Task: estimate the r²SCAN result for YIr2Si2 (P4/nmm).
Answer: interband ε_2 at 3 eV 10 and interband ε_2 at 5 eV 9.1

Task: estimate the r²SCAN result for ZrIn3 (Pm-3m).
Answer: interband ε_2 at 0.5 eV 58, interband ε_2 at 0.75 eV 41, interband ε_2 at 1 eV 32, interband ε_2 at 1.25 eV 19, interband ε_2 at 1.5 eV 16 and interband ε_2 at 2 eV 21

Task: estimate the r²SCAN result for Ir8Pd (I4/mmm).
Answer: interband ε_2 at 3 eV 17 and interband ε_2 at 5 eV 5.8

Task: estimate the r²SCAN result for Hf6Zn5Ga (Immm).
Answer: interband ε_2 at 3 eV 16 and interband ε_2 at 5 eV 6.5

Task: estimate the r²SCAN result for YScCu10 (Pmmm).
Answer: interband ε_2 at 0.5 eV 89, interband ε_2 at 0.75 eV 63, interband ε_2 at 1 eV 30, interband ε_2 at 1.25 eV 17, interband ε_2 at 1.5 eV 12 and interband ε_2 at 2 eV 11

Task: estimate the r²SCAN result for TiNbC2 (P4/mmm).
Answer: interband ε_2 at 0.5 eV 16, interband ε_2 at 0.75 eV 9.6, interband ε_2 at 1 eV 7.7, interband ε_2 at 1.25 eV 7.6, interband ε_2 at 1.5 eV 7.9 and interband ε_2 at 2 eV 8.7

Task: estimate the r²SCAN result for Sr3Rh3Zn (Cmcm).
Answer: interband ε_2 at 3 eV 10 and interband ε_2 at 5 eV 3.9

Task: estimate the r²SCAN result for Y5PS4 (I4/m).
Answer: interband ε_2 at 0.5 eV 12, interband ε_2 at 0.75 eV 4.1, interband ε_2 at 1 eV 2.4, interband ε_2 at 1.25 eV 1.6, interband ε_2 at 1.5 eV 1.3 and interband ε_2 at 2 eV 0.98